formula, symmetry, system, theory, remark, result
zinc-blende GaAs, F-43m, "O on As's site next to a vacancy of As, net spin 0 μB at charge +2 and 1 μB at charge +1, in a metastable form at charge +2", HSE06 + one-dimensional multiphonon theory, "one charge is never the lowest (negative U); one vibration describes it poorly; such values missed their lab check badly, and real capture can be far faster", "σ_p (direct multiphonon, 300 K, q = +1) 1.6e-15 cm²; σ_p (direct multiphonon, 150 K, q = +1) 1.1e-15 cm²; σ_p (direct multiphonon, 450 K, q = +1) 1.7e-15 cm²; direct multiphonon hole capture coefficient at 300 K for the defect in charge state +1 2.4e-08 cm³/s; apparent activation energy E_σ for hole capture at charge +1, from the cross-section near 300 K 0.01 eV"
IGZO, "P2/m, no. 10", "Sn_Ga–N_O, cation-ordered cell, O site with 2 Ga + 2 Zn neighbours and average bond length 2.03 Å, M = 1 μB at charge +3, M = 0 μB at charge +2", DD-r²SCAN + one-dimensional multiphonon theory with HSE06 coupling, "one charge is never the lowest (negative U); the pair isn't bound at some charges; other routes probably dominate; such values missed their lab check badly, and real capture can be far faster", "σ_n (direct multiphonon, 300 K, q = +3) 5.8e-18 cm²"
wurtzite gallium(III) nitride, -, "S_N–F_N, spin-polarized, total moment 0 μB at charge state +3 and 1 μB at charge state +2, not the lowest-energy structure but a metastable one at charge state +3", DD-r²SCAN + one-dimensional multiphonon theory with HSE06 coupling, "one charge is never the lowest (negative U); the pair isn't bound at some charges; one vibration describes it poorly; from an extrapolated curve; near or past the s-wave limit, so it only shows fast capture; such values missed their lab check badly, and real capture can be far faster", "σ_n (direct multiphonon, 300 K, q = +3) 1e-11 cm²"
α-aluminum oxide, "R-3c, no. 167", "Pb_Al defect, total spin moment of 1 μB in the 0 charge state and 0 μB in the -1 charge state", HSE06 + one-dimensional multiphonon theory, "such values missed their lab check badly, and real capture can be far faster", "σ_n (direct multiphonon, 300 K, q = 0) 6.6e-23 cm²; σ_n (direct multiphonon, 150 K, q = 0) 9e-24 cm²; σ_n (direct multiphonon, 450 K, q = 0) 7.5e-22 cm²; C_n (300 K, direct multiphonon capture, defect charge q = 0 before capture) 1.3e-15 cm³/s; E_a of the electron capture cross section around 300 K, defect initially in charge state 0 0.13 eV"
monoclinic hafnia, -, "V_O–Mg_Hf, 4-coordinate O site, mean O–Hf bond length 2.20 Å, spin-only moments 1 μB (charge -1) and 0 μB (charge -2), charge -1 in a higher-lying local minimum", r²SCAN + one-dimensional multiphonon theory with HSE06 coupling, "depends on where the coupling is taken; such values missed their lab check badly, and real capture can be far faster", "σ_n (direct multiphonon, 300 K, q = -1) 1e-17 cm²"
cubic boron arsenide, -, "Cr_B defect, total spin moment of 2 μB in the +1 charge state and 3 μB in the 0 charge state", r²SCAN + one-dimensional multiphonon theory with HSE06 coupling, "may be a broken-symmetry spin state; the carrier changes its orbital on the way; from an extrapolated curve; such values missed their lab check badly, and real capture can be far faster", "σ_p (direct multiphonon, 300 K, q = 0) 1.5e-14 cm²"
diamond cubic silicon, "Fd-3m, no. 227", "As_Si–As_Si, total spin moment of 0 μB in the +2 charge state and 1 μB in the +1 charge state", HISS + one-dimensional multiphonon theory with HSE06 coupling, "the pair isn't bound at some charges; other routes probably dominate; such values missed their lab check badly, and real capture can be far faster", "σ_p (direct multiphonon, 300 K, q = +1) 1e-24 cm²"
β-Si3N4, P63/m, "interstitial H next to interstitial H, net spin 1 μB at charge -1 and 0 μB at charge -2, in a metastable form at charge -1", HISS + one-dimensional multiphonon theory with HSE06 coupling, "one charge is never the lowest (negative U); the pair isn't bound at some charges; such values missed their lab check badly, and real capture can be far faster", "σ_n (direct multiphonon, 300 K, q = -1) 7.4e-21 cm²"
β-gallium(III) oxide, "C2/m, no. 12", "V_Ga–Hf_Ga, at Ga sites with 4 O neighbors (average 1.84 Å) and 4 O neighbors (average 1.84 Å), spin moment 2 μB in the +2 charge state and 1 μB in the +1 charge state", HISS + one-dimensional multiphonon theory with HSE06 coupling, "one charge is never the lowest (negative U); the pair isn't bound at some charges; the carrier changes its orbital on the way; one vibration describes it poorly; the host also self-traps holes; from an extrapolated curve; other routes probably dominate; the repulsion is overstated; such values missed their lab check badly, and real capture can be far faster", "σ_p (direct multiphonon, 300 K, q = +1) 7e-21 cm²"
cubic yttria, -, "N_O defect, spin-polarized, total moment 1 μB at charge state +4 and 2 μB at charge state +3, not the lowest-energy structure but a metastable one at charge state +3", r²SCAN + one-dimensional multiphonon theory with HSE06 coupling, "it has rearranged away from the named sites; one charge is never the lowest (negative U); a lower electronic state was found; from an extrapolated curve; other routes probably dominate; such values missed their lab check badly, and real capture can be far faster", "σ_n (direct multiphonon, 300 K, q = +4) 8.1e-19 cm²"
bixbyite indium(III) oxide, "Ia-3, no. 206", "H_i–N_O, spin-polarized, total moment 1 μB at charge state +1 and 0 μB at charge state 0, not the lowest-energy structure but a metastable one at charge state 0", r²SCAN + one-dimensional multiphonon theory with HSE06 coupling, "one charge is never the lowest (negative U); other routes probably dominate; such values missed their lab check badly, and real capture can be far faster", "σ_n (direct multiphonon, 300 K, q = +1) 3.8e-17 cm²"
rutile GeO2, P42/mnm, "Mo on Ge's site, net spin 1 μB at charge +1 and 2 μB at charge 0", HISS + one-dimensional multiphonon theory with HSE06 coupling, "other routes probably dominate; depends on where the coupling is taken; such values missed their lab check badly, and real capture can be far faster", "σ_p (direct multiphonon, 300 K, q = 0) 4.7e-24 cm²"
tetragonal SrTiO3, I4/mcm, "Ni on Ti's site, net spin 0 μB at charge 0 and 1 μB at charge -1", HSE06 + one-dimensional multiphonon theory, "one charge is never the lowest (negative U); the carrier changes its orbital on the way; depends on the cell's size; may include a distortion of the host itself; from an extrapolated curve; other routes probably dominate; such values missed their lab check badly, and real capture can be far faster", "σ_n (direct multiphonon, 300 K, q = 0) 9.8e-21 cm²; σ_n (direct multiphonon, 150 K, q = 0) 3.7e-21 cm²; σ_n (direct multiphonon, 450 K, q = 0) 2.9e-20 cm²; C_n (300 K, direct multiphonon capture, defect charge q = 0 before capture) 1.1e-13 cm³/s; E_a of the electron capture cross section around 300 K, defect initially in charge state 0 0.06 eV"
zinc-blende CdTe, F-43m, "Mo on Cd's site, net spin 2 μB at charge +2 and 3 μB at charge +1", DD-r²SCAN + one-dimensional multiphonon theory with HSE06 coupling, "from an extrapolated curve; such values missed their lab check badly, and real capture can be far faster", "σ_p (direct multiphonon, 300 K, q = +1) 4.6e-16 cm²"
4H-SiC, P63mc, "S on C's site next to interstitial N, on the hexagonal site of C, net spin 1 μB at charge 0 and 0 μB at charge -1, in a metastable form at charge -1", r²SCAN + one-dimensional multiphonon theory with HSE06 coupling, "one charge is never the lowest (negative U); one charge would lose its carrier to a band; such values missed their lab check badly, and real capture can be far faster", "σ_n (direct multiphonon, 300 K, q = 0) 1.6e-16 cm²"
zinc-blende gallium(III) phosphide, "F-43m, no. 216", "V_P defect, total spin moment of 0 μB in the -1 charge state and 1 μB in the -2 charge state", DD-r²SCAN + one-dimensional multiphonon theory with HSE06 coupling, "one charge is never the lowest (negative U); from an extrapolated curve; such values missed their lab check badly, and real capture can be far faster", "σ_n (direct multiphonon, 300 K, q = -1) 6.2e-17 cm²"